* C6Al2Cl10N2S4 [P-1], +2% uniaxial strain along [001]: rVV10 electron effective mass 2.01 electron masses
* monoclinic ordered Ga0.8Al0.2Sb [Cm]: DFT-r2SCAN electron effective mass 0.03 electron masses